theta-aluminum oxide [C2/m], V_Al–H_i, charge 0, spin 1, on the Al site with 4 O at a mean 1.77 Å, about C1 symmetry, nucleus: Al with 6 O at 1.81 to 1.97 Å, part of the defect, 3.53 Å from the atom with the most spin by PBEsol on HSE06 geometries -> quadrupole coupling eQVzz/h of ²⁷Al 5.74 MHz, net spin on the atom (in its Voronoi cell) -0.006 electrons
wurtzite AlN [P63mc], Y on Al's site next to interstitial N, charge +1, spin 1, about C1 symmetry, nucleus: Al with 5 N at 1.85 to 2.30 Å, 2.3 Å from the atom with the most spin by HSE -> quadrupole coupling eQVzz/h of ²⁷Al 17.4 MHz, field-gradient asymmetry η 0.21, net spin on the atom (in its Voronoi cell) 0.020 electrons, net s spin on the atom (in its PAW sphere) 0.001 electrons, net p spin on the atom (in its PAW sphere) 0.002 electrons, net d spin on the atom (in its PAW sphere) 0.010 electrons